Calculated properties

With DFT-r2SCAN, we obtain for the (010) surface of BaZr2F11 (Ibam) (ending in F over 2 F) a specific surface energy of 0.34 J m-2.
Calculations on C migration by the vacancy mechanism in ZrO2 (P21/c) (monoclinic, on O's site, paired with a vacancy of O, charge 0) with DFT-r2SCAN yield a migration barrier E$_{m}$ in the [0 1 0] direction of 2.55 eV, a highest saddle-point energy for solute jumps of 2.55 eV, an upper limit on E$_{mig}$ for (1 0 0) in-plane diffusion of 2.91 eV and an E$_{m}$ (3D, upper bound) of 2.94 eV.
Calculations on Zn2(SeO3)Cl2 (P21/c) with r²SCAN+rVV10 yield a layer exfoliation energy of 14.2 meV/Å², an energy of exfoliation of 34 meV/atom, a monolayer ionization potential of 7.79 eV, an electron affinity of the monolayer of 3.07 eV and a vertical distance between the top and bottom atoms of a layer of 5.86 Å.
With DFT-r2SCAN, we obtain for the (10$\bar{1}$1) facet of quartz-type BAsO$_{4}$ (P3$_{1}$21, trigonal) (terminated by half a plane of B over BO, from the bulk band edges) an ionisation energy of 9.24 eV.